Computed values

Formula, Space group, Functional, Remark, Result, experiment
BaIn2, "Imma, no. 74", the RPA on formation and cohesion (on r²SCAN's orbitals), from fcc In, formation energy E_f at the RPA level -0.57 eV per atom, -
K2BaTe2, "Cmc2_1, no. 36", the RPA on formation and cohesion (on r²SCAN's orbitals), -, formation energy E_f at the RPA level -1.52 eV per atom, -
antiperovskite La3AlC, -, the RPA on formation and cohesion (on r²SCAN's orbitals), -, formation energy E_f at the RPA level -0.19 eV per atom, -
Zr2(CN2)N2, P21/c, the RPA on formation and cohesion (on r²SCAN's orbitals), from hcp Zr, formation energy E_f at the RPA level -1.02 eV per atom, -
α-quartz GeO2, P3121, the RPA on formation and cohesion (on r²SCAN's orbitals), -, formation energy E_f at the RPA level -1.83 eV per atom; cohesive energy in the random-phase approximation 4.76 eV per atom, "formation enthalpy -551 kJ/mol (hexagonal, 298 K), cohesive energy 4.9094 eV per atom (hexagonal, 0 K)"
B4C, Cm, the RPA on formation and cohesion (on r²SCAN's orbitals), -, formation energy E_f at the RPA level -0.14 eV per atom; cohesive energy in the random-phase approximation 6.04 eV per atom, "B4C (R-3m): formation enthalpy -71 kJ/mol (298 K), cohesive energy 3020 kJ/mol"
Y4PdPt, "Pmc2_1, no. 26", the RPA on formation and cohesion (on r²SCAN's orbitals), -, formation energy E_f at the RPA level -0.80 eV per atom; cohesive energy in the random-phase approximation 5.17 eV per atom, -
NaBaB11C, "Imm2, no. 44", the RPA on formation and cohesion (on r²SCAN's orbitals), -, formation energy E_f at the RPA level -0.31 eV per atom; cohesive energy in the random-phase approximation 5.41 eV per atom, -
TaRu, "P2/m, no. 10", the RPA on formation and cohesion (on r²SCAN's orbitals), -, formation energy E_f at the RPA level -0.38 eV per atom; cohesive energy in the random-phase approximation 7.70 eV per atom, -
Al3SiBC4, R3m, the RPA on formation and cohesion (on r²SCAN's orbitals), -, formation energy E_f at the RPA level -0.20 eV per atom; cohesive energy in the random-phase approximation 5.55 eV per atom, -
lithium iron(III) pyrophosphate (LiFeP2O7), "P2_1, no. 4", the RPA on formation and cohesion (on r²SCAN's orbitals), from ferromagnetic bcc Fe and O2 molecules, formation energy E_f at the RPA level -2.28 eV per atom, -
BeB2C2, "Pmmn, no. 59", the RPA on formation and cohesion (on r²SCAN's orbitals), -, formation energy E_f at the RPA level -0.19 eV per atom; cohesive energy in the random-phase approximation 5.90 eV per atom, -
titanium beryllide (TiBe12), "I4/mmm, no. 139", the RPA on formation and cohesion (on r²SCAN's orbitals), from hcp Ti, formation energy E_f at the RPA level -0.14 eV per atom, -
anti-K2NiF4-type Ca4Sb2O, -, the RPA on formation and cohesion (on r²SCAN's orbitals), -, formation energy E_f at the RPA level -1.81 eV per atom; cohesive energy in the random-phase approximation 3.83 eV per atom, -
YNb3O6, "P-62m, no. 189", the RPA on formation and cohesion (on r²SCAN's orbitals), -, formation energy E_f at the RPA level -2.92 eV per atom; cohesive energy in the random-phase approximation 6.91 eV per atom, -
Mg2PdPt, "P4/mmm, no. 123", the RPA on formation and cohesion (on r²SCAN's orbitals), -, formation energy E_f at the RPA level -0.81 eV per atom; cohesive energy in the random-phase approximation 3.78 eV per atom, -